First-principles data

| Crystal | Functional | Valence band offset (ZnAl2O4 relative to La4Ti3O12) [eV] | Conduction band offset (ZnAl2O4 relative to La4Ti3O12) [eV] |
|---|---|---|---|
| Fd-3m ZnAl2O4(111)/R-3 La4Ti3O12(0001) interface | r2SCAN+rVV10 with HSE06 band edges | 0.265 | 1.81 |